When a surface Hf atom (bonded to 6 O, and to O of the adsorbate; 1.1 Å below the adsorbate-free surface's top heavy atom) beside intact adsorbed EtOH on bare, unpassivated (001) surface of the monoclinic polymorph of HfO2 (θ = 0.95 nm⁻²) is calculated with r2SCAN+rVV10 (remark: the surface is metastable, as it has a lower form; at best metastable, as a reacted form is lower), the distance from Hf to its nearest bonded O neighbour is 1.99 angstrom, the length of the longest hafnium–oxygen bond is 2.64 angstrom and the Hf(surface)-O(adsorbate) bond distance is 2.46 angstrom.
We ran r2SCAN+rVV10 on a Hf atom (bonded to 4 O, and to 3 O of the surface) of intact adsorbed Hf(OMe)4 on a-Al2O3 (7.2 OH/nm²) (θ = 0.90 nm⁻²) (remark: one small patch, and a learned potential made the glass; the surface is metastable, as it has a lower form; partly dissociated, with a bond stretched by over 18%; a bond of the surface opens) and found that its distance from Hf to its nearest bonded O neighbour is 1.94 angstrom, its length of the longest hafnium–oxygen bond is 2.33 angstrom, its smallest r(Hf–O) to a substrate atom is 2.19 angstrom, its longest adsorbate–surface Hf–O bond is 2.37 angstrom and its height z (z = 0 at the top heavy atom of the adsorbate-free surface) is -0.1 angstrom.